clean Si0.5Ge0.5(100)-p(2×2) surface with buckled dimers, recoil ejection of Ge from the surface, θ = 0° kick along the outward normal to Ge, anchored by 3 Ge-Ge and 1 Ge-Si bonds, 1.50 Å below the highest atom, 1.22 nm² cell, 0 K / r²SCAN molecular dynamics (remark: not checked against measurements; it probably has to squeeze past another atom; from the kinematics of one elastic head-on hit from behind, so not a sputtering threshold) / kinematic minimum of the He ion energy for producing the threshold recoil 47.0 eV / kinematic minimum of the Ne ion energy for producing the threshold recoil 13.7 eV / kinematic minimum of the Ar ion energy for producing the threshold recoil 10.2 eV / kinematic minimum of the Kr ion energy for producing the threshold recoil 9.35 eV / kinematic minimum of the Xe ion energy for producing the threshold recoil 10.1 eV / minimum incident electron energy to transfer the threshold recoil energy 248 keV
initially bare Al(111), then modified (added F: 1.2 per nm²), recoil ejection of F from the surface, kick along the outward normal to the F atom, which has 1 F-Al bond to the surface and is outermost, 0.83 nm² cell at 0 K / r²SCAN molecular dynamics (remark: this method missed its lab check on differences between elements' cohesive energies; the fragment may still share charge with the slab where its flight was stopped; from the kinematics of one elastic head-on hit from behind, so not a sputtering threshold) / kinematic minimum of the He ion energy for producing the threshold recoil 11.0 eV / kinematic minimum of the Ne ion energy for producing the threshold recoil 6.32 eV / kinematic minimum of the Ar ion energy for producing the threshold recoil 7.22 eV / kinematic minimum of the Kr ion energy for producing the threshold recoil 10.5 eV / kinematic minimum of the Xe ion energy for producing the threshold recoil 14.3 eV / minimum incident electron energy to transfer the threshold recoil energy 52.0 keV
bare AlN(10-10), recoil ejection of Al from the surface, kick 50° from the outward normal at a random open azimuth to the Al atom, which has 3 Al-N bonds to the surface and lies 0.21 Å below the highest atom, 0.93 nm² cell at 0 K / r²SCAN molecular dynamics (remark: not checked against measurements; it probably has to squeeze past another atom; a weaker kick sends it skimming sideways, and might free it in the end; from the kinematics of one elastic head-on hit from behind, so not a sputtering threshold) / kinematic minimum of the He ion energy for producing the threshold recoil 49.3 eV / kinematic minimum of the Ne ion energy for producing the threshold recoil 22.6 eV / kinematic minimum of the Ar ion energy for producing the threshold recoil 23.0 eV / kinematic minimum of the Kr ion energy for producing the threshold recoil 30.1 eV / kinematic minimum of the Xe ion energy for producing the threshold recoil 39.2 eV / minimum incident electron energy to transfer the threshold recoil energy 224 keV